According to r²SCAN, Ru₂P (Pnma) (DFT-r2SCAN optimised structure, b_0 < a_0 < c_0) has a ballistic conductance per area (across the (111) plane) of 0.354 ×10¹⁵ S/m². According to RPBE, a fully strained (unrelaxed in-plane) epitaxial Pd layer on Pt(111) (remark: the same calculation in r2SCAN+rVV10 missed its lab check on wetting; this method wrongly makes the bulk metal magnetic) has an energy per atom to add monolayer 1 from the unstrained bulk metal (negative if it wets) of -0.08 eV, an energy per atom to add monolayer 2 from the unstrained bulk metal of -0.03 eV, an energy per atom to add monolayer 3 from the unstrained bulk metal of 0.01 eV and a change in surface energy from the first monolayer, against the bulk metal of -0.19 J/m². According to CCSD(T)//ωB97X-D3(BJ), the gas-phase dissociative ionization e⁻ + SiH2(NCMe) → SiH(NCMe)⁺ + H + 2 e⁻ (NCMe: acetonitrile) (remark: not checked against measurements) has a thermochemical threshold energy at 0 K of 9.33 eV. At the r²SCAN+rVV10 level, the polar Pca2₁ phase of Hf₀.₅Zr₀.₅O₂ with 3.12 cat.% Ca and compensating vacancies on 1.56% of O sites ((111) film, ε_xx = ε_yy = +3%, single SQS cell (Zr₁₆Hf₁₅CaO₆₃)) shows a density of 7.742 g/cm³ and an effective polar phonon frequency of 264 cm-1.